First-principles data

r²SCAN run on orthorhombic BaCaO₂ (Pmma) (remark: doubtful: two programs disagree under PBEsol) finished: mixing energy relative to BaO and CaO in the P63/mmc structure = 174.4 meV/atom